First-principles data

Crystal; Case; Method; Remark; Result
C on O's site with added H near the interface of amorphous HfO2 on amorphous InGaZn4O7; 0.2 Å into the amorphous HfO2 from interface 1; r2SCAN meta-GGA; "one site in one model; one charge is only metastable; the passivant doesn't stay bonded at the defect; includes a wider rearrangement of the stack; the same calculation in HSE06 missed its lab check"; (+5/+4) charge transition level above the a-InGaZn4O7 VBM 2.94 eV
GaN in the NaCl (B1) structure containing 2.08% lithium and 4.17% hafnium on the metal sites; stress-free, Ga45Hf2LiN48 SQS supercell, one configuration; r2SCAN meta-GGA; not checked against measurements; a-axis lattice constant 4.240 Å
monoclinic hafnia; H–W defect pair (H_i–W_Hf), total spin moment of 1 μB in the +2 charge state and 2 μB in the +1 charge state, with a metastable structure in the +1 charge state; HISS; "the pair isn't bound at some charges; such values missed their lab check"; "vertical emission energy for radiative capture of an electron by the defect in charge state +2 1.80 eV; vertical optical transition energy for electron ionization at q = +1 3.92 eV"
gas-phase conversion of RhCl(CO)2 to Rh(CH3CH2O)(CO)2 via protonolysis by CH3CH2OH with release of HCl; -; PBE0-D3(BJ)//ωB97X-D3(BJ); the same calculation in ωB97M-V missed its lab check on transition metals' reaction enthalpies; enthalpy change from reactants to products at 298 K 51.9 kJ/mol
cleavage of the Si–O bond by H3PO4 in water for the Si(OSiH3)(OH)2-OSiH3 cluster model of SiO2; without additional explicit water molecules, etchant 1 mol L⁻¹, associative route other than the lowest path found; LC-ωPBE-D3(BJ)/SMD//B3LYP-D4; this method missed its lab check; effective activation Gibbs energy at 25 °C (maximum rise above the lowest preceding minimum, reactants included) 76.9 kJ/mol
amorphous SiO2 with 4.1 OH per nm²; "band of the bend of OH bonded to Si (mixed with the motion of the slab's own bonds; the higher in wavenumber of 2 such; one mode per cell) at the reacting site before the step O-H* + Si2Cl6 → O-Si(SiCl3)Cl2* + HCl (SiCl3 = trichlorosilyl), 1.5 nm² cell"; rev-vdW-DF2; "such values missed their lab check in r2SCAN+rVV10; one small patch, and a learned potential made the glass; less sure, as it couples to atoms that were held"; harm. freq. 852 cm⁻¹
clean amorphous Al2O3 surface; "C atom (bonded to 3 H and C; one of 2 alike) of intact adsorbed acetylacetone (enol), at a coverage of 0.90/nm²"; r²SCAN ΔSCF on r²SCAN+rVV10 geometries; "not checked against measurements; one small patch, and a learned potential made the glass; at best metastable, as a reacted form is lower"; "ΔBE(C 1s) relative to the C bonded to 3 H and C in gaseous acacH, average of 2 such atoms -0.20 eV; initial-state part of the C 1s shift (relative to C bonded to 3 H and C in gaseous Hacac, a mean over 2 such atoms) 0.41 eV; final-state (screening) part of the C 1s shift (relative to C bonded to 3 H and C in gaseous Hacac, a mean over 2 such atoms) -0.61 eV"
amorphous indium gallium zinc oxide with an atomic ratio of In:Ga:Zn = 3:2:1; Ga atom (bonded to 4 O at 1.81 to 1.99 Å), undefected host, quenched structure no. 3; LAK on r²SCAN geometries; "such values missed their lab check; a learned potential made the glass"; C_Q (e²qQ/h) of ⁷¹Ga -28.9 MHz
NH2NH adsorbed on Ir(111) precovered with 2.5 Me-amd per nm²; 1.61 nm² cell, Me-amd: N,N'-dimethylacetamidinate; r²SCAN+rVV10//rev-vdW-DF2; the same calculation in rev-vdW-DF2 missed its lab check on clean surfaces; E_form using NH3 gas and H2 gas as references 0.87 eV
gas-phase ion-pair formation e⁻ + SnCl2(OEt) → SnCl(OEt)⁺ + Cl⁻ + e⁻; -; CCSD(T)//ωB97X-D3(BJ); not checked against measurements; thermochemical onset at 0 K 7.58 eV
tetragonal (P42/nmc) ZrO2 with Mg on 6.25% of the cation sites and Ta on 12.5% of the cation sites; stress-free, one quasi-random Zr26Ta4Mg2O64 cell; r²SCAN+rVV10; -; "effective coordination number (ECN) of Ta 6.1; average bond length of Ta 2.018 Å; effective coordination number (ECN) of Zr 6.5; average bond length of Zr 2.142 Å; effective coordination number (ECN) of Mg 4.9; average bond length of Mg 2.068 Å"
the gas-phase ligand exchange Al(C2H5)Cl2 + Zn(C2H5)2 → Al(C2H5)2Cl + Zn(C2H5)Cl; -; CCSD(T)//ωB97X-D3(BJ); not checked against measurements; enthalpy change from reactants to products at 298 K 1.0 kJ/mol